DFT results

[r2SCAN+SOC] YIrP in P-62m: volume per atom = 17.0 A^3/atom
[GAM] Ga3AlAs2Sb2 in R3m, +1% uniaxial strain along [1-100]: volume per atom = 28.2 A^3/atom
[DFT-PBEsol] AuBiO2 in C2/m, #12: calculated band-gap energy = 0.77 eV
[DD-PBE0] Al2As5Ga2In in Cm, #8, (010)-plane biaxial strain: +2.4%: calculated band-gap energy = 0.77 eV
[SevenNet-0 (machine-learned potential)] Ag2CdSc in P4mm, #99 (remark: doubtful: it relaxed to a cell whose proportions differ from the given one's by over 8%): lowest ω_opt(Γ) (< 0 if imaginary) = 86.33 cm⁻¹
[DFT (r2SCAN)] AlCdNO in Pmc21, #26, lattice fixed to that of ZnAlNO: mean distance to the closest neighbouring atom = 1.837 Å, mean distance between the cadmium site and the 4 closest atoms = 2.133 Å
[hybrid DFT (HSE06)] Rb3SbSe4 in I-43m, #217: calculated band-gap energy = 2.67 eV
[hybrid DFT (HSE06)] Ge2RhSi3Zr3 in P-62m, #189, lattice fixed to that of Zr3RhGa3Ge2: calculated band-gap energy = 0.00 eV
[PBE0] Ag2CaS2 in I4/mmm, #139: calculated Eg^dir = 2.308 eV
[DFT-PBEsol] ZrScInAl in I4/mmm: DOS within ~0.4 eV of EF = 0.801 states/eV per atom, polycrystalline shear modulus in the Voigt-Reuss-Hill approximation = 51.08 GPa, Young's modulus E in the Hill approximation = 129.3 GPa, maximum zone-centre phonon frequency ω_max of the modelled cell = 300.3 cm⁻¹, enthalpy of mixing ΔH_mix from the P4/mmm end members Zr2InAl and Sc2InAl = 19.74 meV per atom, ν_VRH = 0.266
[rMS-RPBEl] Al2HfMn3 in P4/mmm, #123: formation energy per atom = -0.18 eV/atom
[SevenNet-l3i5 (machine-learned potential)] GaHfSc2 in P4/mmm, #123: polycrystalline shear modulus in the Voigt-Reuss-Hill approximation = 21.64 GPa, Young's modulus E in the Hill approximation = 57.19 GPa, elastic modulus C11 = 95.86 GPa, elastic modulus C12 = 38.50 GPa, elastic modulus C13 = 40.06 GPa, elastic modulus C33 = 62.42 GPa
[DFT (r2SCAN)] AgSbSn in Pmc21, #26: ρ_calc = 7.795 g/cc, mean distance to the closest neighbouring atom = 2.994 Å, unit-cell parameter a = 3.145 Å, cell length b = 6.901 Å, lattice constant c = 6.838 Å, mean distance between the antimony site and the 7 closest atoms = 3.076 Å
[PET-OMat-S (machine-learned potential)] AgZn2 in P-3m1, #164, lattice fixed to that of PtZn2: lowest ω_opt(Γ) (< 0 if imaginary) = 78.46 cm⁻¹
[DFT (r2SCAN)] AgLi2PS2Se2 in Fmm2, #42: volume per atom = 21.5 A^3/atom
[DFT-PBEsol] CHf3N2 in Immm, #71, lattice fixed to that of Ti3CN2: DOS within ~0.2 eV of EF = 0.219 states/eV per atom, orientationally averaged unscreened plasma frequency = 8.337 eV, ρ × λ (directional average) = 7.719 10⁻¹⁶ Ω m²
[DFT (r2SCAN)] Bi2CaHfO6 in R3, #146, at p = 6 GPa: ε(0) = 38.2
[DFT (r2SCAN)] orthorhombic perovskite lanthanum scandate, +1.2% [010] uniaxial strain: ε(0) = 30.8 [experiment: unstrained LaScO3 (Pnma): static permittivity = 30 (298 K)]
[DFT (r2SCAN)] CsCdZn3As3 in Pmm2: unit-cell parameter a = 4.234 Å, cell length b = 4.310 Å, lattice constant c = 10.78 Å, ρ_calc = 5.624 g/cc, mean distance to the closest neighbouring atom = 2.709 Å
[PET-MAD-S 1.6+D3(BJ) (machine-learned potential)] S2Se4Zr3 in P-3m1, #164, (0001)-plane biaxial strain: +2%: strain-induced change in total energy = 8.502 meV per atom, half-trace of the in-plane stress tensor (compression negative) = 2.736 GPa
[AM05] Al2CuTi2 in I4mm, #107: DOS within ~0.4 eV of EF = 0.724 states/eV per atom
[HSE06+BSE] ilmenite-type sodium manganese trichloride: binding energy Eb of the lowest-energy direct exciton = 1.050 eV, energy of the first bright exciton = 4.929 eV, BSE refractive index at 589 nm = 1.743
[MACE-MPA-0 (machine-learned potential)] BiCuIn2Sn in P3m1, #156: volume per atom = 26.6 A^3/atom
[DD-r2SCANH+SOC] Ga2N4SiZn in I-42m, #121: calculated Eg^dir = 4.529 eV